| formula | space group | functional | computed direct gap E<sub>g</sub>^dir [eV] |
|---|---|---|---|
| lanthanum zinc cobalt oxide (La<sub>2</sub>ZnCoO<sub>6</sub>) | R-3 | HSE | 2.59 |